Calculated properties

When AuLi2 (I41/amd) is calculated with DFT-PBEsol, the volume is 15.0 Å³ per atom.
We ran DFT-HSE06 on CrRu3 (Pmmn) and found that its bulk modulus is 341 GPa.
We ran DFT-r2SCAN on ordered Cd$_{0.625}$Hg$_{0.375}$S (P3m1) ((11$\bar{2}$0)-plane biaxial strain: -0.8%) and found that its hole mass (harmonic mean over directions) is 0.315 m_e, its energy relative to the unstrained cell is 0.866 meV/atom and its mean in-plane stress, positive in tension is -0.585 GPa.
We ran DFT (LDA) on MnFeHfGe2 (I-4m2) and found that its density of states within about 0.2 eV of the Fermi level is 0.653 states/eV per atom, its spin polarisation near the Fermi level is -33.80 %, its shear modulus (Hill average) is 62.16 GPa, its Young's modulus (Hill average) is 167.6 GPa, its elastic constant C11 is 245.3 GPa and its elastic constant C12 is 160.2 GPa.
When CsIF (I4/mmm) is calculated with DFT-r2SCAN, the hole mass (harmonic mean over directions) is 1.520 m_e, the shear modulus (Hill average) is 6.94 GPa, the Young's modulus (Hill average) is 18.58 GPa, the elastic constant C11 is 25.32 GPa and the elastic constant C12 is 10.29 GPa.
When wolframite-type MnMoO$_4$ (P2/c) ((001)-plane biaxial strain: -1.5%) is calculated with DFT-HSE06, the calculated band gap is 1.50 eV.
We ran DFT-r2SCAN on Zr$_4$TlCdC$_2$ (P$\bar{6}$m2) and found that its reflectance at 589 nm is 47.38 %, its refractive index at 589 nm is 2.975, its extinction coefficient at 589 nm is 2.611, its refractive index at 193 nm is 1.788 and its extinction coefficient at 193 nm is 1.999.
When Hg3Zn3SSe5 (P3m1) is calculated with DFT-r2SCAN (remark: doubtful: the gap is so narrow that the bands may be crossed or inverted), the calculated smallest direct gap is 0.026 eV.
When Lu$_2$PN$_2$ (I4/mmm) is calculated with MACE-MPA-0 (machine-learned potential), the energy of formation is -0.80 eV per atom.
We ran DFT-HSE06 on CdCoF$_5$ (Immm) (treated as non-magnetic) and found that its volume is 13.5 Å³ per atom.
When VAs (I4$_1$md) is calculated with GAM, the bulk modulus is 146 GPa.
When YbNi$_2$Ge$_2$ (I4/mmm) (uniaxial strain ∥ [001]: +3%) is calculated with SevenNet-0 (machine-learned potential), the volume is 16.3 Å³ per atom.